## B1 BrNa, (110) slab, film thickness 8.4 Å
AM05 results
surface energy per unit area: 0.26 J m⁻²
measured: BrNa (Fm-3m): surface energy 0.178 J/m² ((001) face, extrapolated to 0 K, cleavage or contact angle)

## CHf₄N₂ in I4/mmm, (100) slab, film thickness 6.7 Å
DFT-LDA results
surface energy per unit area: 1.98 J m⁻²

## Al₆LaY in P6̄m2, (112̄0) slab, film thickness 12.9 Å
r2SCAN meta-GGA results
remark: doubtful: it includes the strain energy of another functional's geometry
surface energy per unit area: 1.22 J m⁻²

## In₃Ru in P4₂/mnm, (001) slab, film thickness 3.6 Å
GGA-PBEsol results
surface energy per unit area: 1.39 J m⁻²

## O₄SnTi in Pmn2₁, (100) slab, film thickness 6.2 Å
PBEsol+U results
remark: doubtful: it includes the strain energy of another functional's geometry
surface energy per unit area: 1.63 J m⁻²

## AgAl₅ in P2/m, (001) slab, film thickness 13.9 Å
EAM (force field) results
surface energy per unit area: 0.98 J m⁻²

## hcp Tc in P63/mmc, (10-10) surface, 9.4 Å film
rev-vdW-DF2 results
remark: doubtful: it includes the strain energy of another functional's geometry
surface energy per unit area: 2.88 J m⁻²

## ordered Ga₀.₆Al₀.₄As₀.₈Sb₀.₂ in Imm2, (010) slab, film thickness 6.2 Å
PET-OMAD-S (machine-learned potential) results
surface energy per unit area: 0.67 J m⁻²

## In4GaAlN6 in Cm, (010) surface, 10.2 Å film
MACE-MPA-0 (machine-learned potential) results
surface energy per unit area: 1.43 J m⁻²

## CoCu in C2/m, (100) slab, film thickness 8.1 Å
PET-OMat-S (machine-learned potential) results
surface energy per unit area: 1.76 J m⁻²

## PtNiSi in I-4m2, (100) surface, 7.8 Å film
r2SCAN meta-GGA results
remark: doubtful: it includes the strain energy of another functional's geometry
surface energy per unit area: 1.67 J m⁻²

## CuHgZr₄ in P4/mmm, (101) slab, film thickness 6.2 Å
vdW-DF-cx results
remark: doubtful: it includes the strain energy of another functional's geometry
surface energy per unit area: 2.26 J m⁻²

## ordered Hf₀.₇₅Zr₀.₂₅N in Imm2, (100) slab, film thickness 4.8 Å
SevenNet-0 (machine-learned potential) results
surface energy per unit area: 2.11 J m⁻²

## MoCoSi in Pnma, (100) surface, 9.1 Å film
GGA-PBE results
surface energy per unit area: 3.08 J m⁻²

## CMoW in R3m, (112̄0) slab, film thickness 6.0 Å
GGA-PBE results
surface energy per unit area: 3.25 J m⁻²

## B20 CoSi in P213, (001) surface, 6.6 Å film
rSCAN results
remark: doubtful: it includes the strain energy of another functional's geometry
surface energy per unit area: 2.05 J m⁻²

## ordered Hf₀.₅Ti₀.₅C in P4/mmm, (110) slab, film thickness 8.9 Å
GGA-PBEsol results
surface energy per unit area: 1.84 J m⁻²

## Cu3Au-type MnNi₃, (111) slab, film thickness 4.0 Å
GGA-PBEsol results
surface energy per unit area: 2.38 J m⁻²

## B2 LiPd, (110) slab, film thickness 6.2 Å
GGA-PBE results
surface energy per unit area: 1.05 J m⁻²

## GaIn₂P₃ in I4̄m2, (100) slab, film thickness 8.1 Å
r2SCAN+D3(BJ) results
remark: doubtful: it includes the strain energy of another functional's geometry
surface energy per unit area: 0.89 J m⁻²

## BaSrCl4 in P4/mmm, (101) surface, 16.3 Å film
r2SCAN meta-GGA results
remark: doubtful: it includes the strain energy of another functional's geometry
surface energy per unit area: 0.18 J m⁻²

## ordered AlP₀.₇₅As₀.₂₅ in Cm, (010) slab, film thickness 3.9 Å
PET-OMat-S (machine-learned potential) results
surface energy per unit area: 0.66 J m⁻²

## Ga2CO in R3m, (11-20) surface, 4.9 Å film
MACE-MPA-0 (machine-learned potential) results
surface energy per unit area: 0.93 J m⁻²

## orthorhombic MgN₂Si in Pna2₁, (010) slab, film thickness 12.9 Å
r2SCAN meta-GGA results
surface energy per unit area: 2.18 J m⁻²